Calculated properties

According to r2SCAN on HSE06 geometries, C at the N position paired with C at the N position in wurtzite AlN (charge +1, spin 1/2, about Cs symmetry, nucleus: Al with 3 N at 1.86 to 1.91 Å and 1 C at 2.16 Å, 2.16 Å from the atom with the most spin, mean of 2 alike) (remark: this charge is never the stable one; the isotropic part lacks core polarization) has an isotropic ²⁷Al hyperfine coupling a of 74.2 MHz and an axial ²⁷Al hyperfine coupling b (A∥ = a + 2b) of 8.89 MHz.
According to PBEsol on HSE06 geometries, interstitial Cu paired with Mg at the Al position in α-Al2O3 (charge +1, spin 1/2, about C1 symmetry, nucleus: Al with 6 O at 1.82 to 1.98 Å and 1 Cu at 2.26 Å, 2.26 Å from the atom with the most spin) (remark: the isotropic part lacks core polarization) has an isotropic ²⁷Al hyperfine coupling a of -5.35 MHz and an axial ²⁷Al hyperfine coupling b (A∥ = a + 2b) of 0.77 MHz.